Calculated properties

When Rb2CdSnCl6 (space group R-3) is calculated with PBEsol, the formation energy is -1.49 eV per atom. We ran optB88-vdW on TiCuAg (space group P63/mmc) and found that its density of states within about 0.4 eV of the Fermi level is 0.802 states/eV per atom and its energy of mixing from TiCu2 and TiAg2 in the P6/mmm structure is 23.29 meV/atom. When Ba$_{2}$AuO$_{2}$F (space group R$\bar{3}$m) is calculated with HSE06, the volume is 22.7 Å³ per atom. We ran PET-OMAD-S (machine-learned potential) on HfAuAl (space group F-43m) (remark: without LO-TO splitting) and found that its highest zone-center phonon frequency is 262 cm⁻¹. We ran PET-MAD-S 1.6 (machine-learned potential) on LuWN3 (space group Pm) (remark: without LO-TO splitting) and found that its highest zone-center phonon frequency is 883 cm⁻¹. We ran SevenNet-l3i5 (machine-learned potential) on Li2MnSnSe4 (space group I-4) (-1.5% biaxial strain in the (001) plane) and found that its volume is 25.9 Å³ per atom. When ZrAuCu (space group P-6m2) is calculated with r2SCAN+rVV10, the density of states within about 0.2 eV of the Fermi level is 0.579 states/eV per atom, the mean Fermi velocity is 4.761 10⁵ m/s, the Drude plasma energy (mean over directions) is 4.921 eV, the Drude plasma energy (in the basal plane) is 4.567 eV, the Drude plasma energy (along c) is 5.562 eV and the resistivity times mean free path, ρλ (mean over directions) is 11.38 10⁻¹⁶ Ω m². When InAl$_{2}$P$_{2}$Sb (space group I$\bar{4}$m2) (under 4 GPa pressure) is calculated with PET-OMat-S (machine-learned potential), the volume is 24.1 Å³ per atom. We ran PBEsol on BaScCuSe$_{3}$ (space group Cmcm) and found that its volume is 23.1 Å³ per atom. When CrIrTe (space group Cmcm) ([010]–[001] shear strain: +1.2%) is calculated with PBEsol, the density of states within about 0.2 eV of the Fermi level is 0.403 states/eV per atom. We ran WC on ordered AlAs$_{0.6}$Sb$_{0.4}$ (space group R3m) and found that its calculated band gap is 0.62 eV. We ran rigid-ion Morse (force field) on Li2O (space group Fm-3m) (+1% uniaxial strain along [001]) and found that its energy relative to the unstrained cell is 0.282 meV/atom and its uniaxial stress, positive in tension is 1.110 GPa.